Computed values

bare Ru(0001), full inhibitor layer of methoxytrimethylsilane (bound by SiMe3(OMe) → SiC4H11O* + ½ H2), 1.57 nm² cell, 2.5 molecules per nm²
functional: RPBE//r2SCAN+rVV10
remark: r2SCAN+rVV10 missed its lab check on layers' densities and losses; a molecule has in effect broken
mean reaction energy per molecule: 0.91 eV
reaction energy of putting back the most weakly held molecule: 1.33 eV

OH-terminated a-WO3 (4.1 OH/nm²) as a model for tungsten native oxide, full inhibitor layer of acetic acid (bound by AcOH + OH* → C2H3O2* + H2O), 1.46 nm² supercell, coverage of 3.4 molecules/nm²
functional: HSE06-D3(BJ)//r2SCAN+rVV10
remark: r2SCAN+rVV10 missed its lab check on layers' densities and losses; another form might fill its gaps; one patch of a glass that a learned potential made
mean reaction energy per molecule: 0.08 eV
reaction energy of putting back the most weakly held molecule: 0.37 eV